crystal & symmetry & case & theory & remark & result \\
\hline
PdTe (palladium monotelluride) & R-3m, rhombohedral & neutral interstitial H atom, tellurium-rich, 28 atoms/cell & mBEEF & doubtful: it includes the strain energy of another functional's geometry & defect formation energy 1.32 eV \\
Pd3AgCu2 & P-3m1, trigonal & - & r²SCAN & - & D(E) averaged from about 0.4 eV below to about 0.4 eV above E_F 0.483 states/eV per atom \\
CaYCuTe3 & Cmcm & Mg substituting for Cu, 1 in 6 & r²SCAN & - & unit-cell parameter a 4.261 angstrom; lattice constant b 14.29 angstrom; unit cell dimension c 11.43 angstrom; average of the 4 shortest interatomic distances from the doping site 2.732 angstrom; volumetric strain based on volume per atom 1.174 % \\
Sc2Pt9Zn & P4/mmm, tetragonal & neutral vacancy on the Pt sublattice (site 2 of 4), vs. pure elements, 24 atoms/cell & LDA & doubtful: it includes the strain energy of another functional's geometry & defect formation energy 2.40 eV \\